According to DFT-LDA, wurtzite Al$_{0.75}$Sc$_{0.25}$N with 8.33% Lu on the cation sublattice (stress-free, Al$_{32}$Sc$_{12}$Lu$_4$N$_{48}$ SQS supercell, one configuration) (remark: the same calculation in r2SCAN+rVV10 missed its lab check) has an optical permittivity perpendicular to c of 5.39 and an optical permittivity along c of 5.66.
At the r2SCAN meta-GGA level, (B, Gd)-codoped w-AlN with B on 4.17% and Gd on 4.17% of cation sites (stress-free, Al$_{44}$B$_2$Gd$_2$N$_{48}$ SQS supercell, one configuration) (remark: the same calculation in r2SCAN+rVV10 missed its lab check) shows an optical permittivity perpendicular to c of 4.40 and an optical permittivity along c of 4.55.
According to DFT-LDA, P-doped wurtzite AlN (2.08% anion substitution) (Al$_{48}$PN$_{47}$ cell at its equilibrium lattice parameters) (remark: the same calculation in r2SCAN+rVV10 missed its lab check) has an optical permittivity perpendicular to c of 4.57 and an optical permittivity along c of 4.81.
According to HSE06 hybrid DFT, wurtzite Al0.67Sc0.33N with Ti on 2.08% of the cation sites and C on 2.08% of the anion sites (stress-free, one quasi-random Al31Sc16TiCN47 cell) (remark: the same calculation in r2SCAN+rVV10 missed its lab check) has an optical permittivity perpendicular to c of 4.87 and an optical permittivity along c of 5.08.
According to DFT-LDA, wurtzite GaN with Mg on 4.17% of the cation sites and Ta on 2.08% of the cation sites (stress-free, one quasi-random Ga45Mg2TaN48 cell) (remark: the same calculation in r2SCAN+rVV10 missed its lab check) has an optical permittivity perpendicular to c of 5.72 and an optical permittivity along c of 5.93.
At the DFT (PBEsol) level, wurtzite GaN with 41.7% Sc on the cation sublattice ((0001) film, biaxial strain ε = +3%, one quasi-random cation arrangement in a Ga$_{28}$Sc$_{20}$N$_{48}$ cell) (remark: the same calculation in r2SCAN+rVV10 missed its lab check) shows an optical permittivity perpendicular to c of 6.52 and an optical permittivity along c of 6.82.
At the r2SCAN+rVV10 level, wurtzite AlN with Ca on 8.33% of the cation sites and Hf on 8.33% of the cation sites ((0001) film at 0% biaxial strain, one quasi-random Al40Ca4Hf4N48 cell) (remark: this method missed its lab check) shows an optical permittivity perpendicular to c of 4.60 and an optical permittivity along c of 4.83.
According to r2SCAN+rVV10, wurtzite GaN with 8.33% Lu on the cation sublattice ((0001) film, biaxial strain ε = 0%, one quasi-random cation arrangement in a Ga$_{44}$Lu$_4$N$_{48}$ cell) (remark: this method missed its lab check) has an optical permittivity perpendicular to c of 5.52 and an optical permittivity along c of 5.69.
According to HSE06 hybrid DFT, Ca,O-codoped wurtzite Al$_{0.67}$Sc$_{0.33}$N with 8.33% of the cation sites occupied by Ca and 8.33% of the anion sites by O (stress-free, Al$_{28}$Sc$_{16}$Ca$_4$N$_{44}$O$_4$ SQS supercell, one configuration) (remark: the same calculation in r2SCAN+rVV10 missed its lab check) has an optical permittivity perpendicular to c of 4.68 and an optical permittivity along c of 4.82.
According to DFT (PBEsol), wurtzite AlN with 33.3% La on the cation sublattice ((0001) film, biaxial strain ε = -3%, one quasi-random cation arrangement in an Al$_{32}$La$_{16}$N$_{48}$ cell) (remark: the same calculation in r2SCAN+rVV10 missed its lab check) has an optical permittivity perpendicular to c of 6.76 and an optical permittivity along c of 6.82.
According to DFT-LDA, (Mg, Ge)-codoped w-GaN with Mg on 8.33% and Ge on 8.33% of cation sites (stress-free, Ga$_{40}$Mg$_4$Ge$_4$N$_{48}$ SQS supercell, one configuration) (remark: the same calculation in r2SCAN+rVV10 missed its lab check) has an optical permittivity perpendicular to c of 5.64 and an optical permittivity along c of 5.82.
At the r2SCAN+rVV10 level, wurtzite AlN with Y on 16.7% of the cation sites, with the dopants confined to every second basal plane (stress-free, Al40Y8N48 cell) (remark: this method missed its lab check) shows an optical permittivity perpendicular to c of 4.80 and an optical permittivity along c of 4.78.